Simulation summary

* bare Cu2O(111), reaction Cu* + HCl(g) + 2 NH3(g) → Cu vacancy holding 1 H + CuCl(NH3)2(g) at a top Cu atom (originally bonded to 1 O), 1.24 nm² cell: HSE06-D3(BJ)//r2SCAN+rVV10 (remark: not checked against measurements; its electronic state is in doubt) overall reaction energy per atom removed 0.21 eV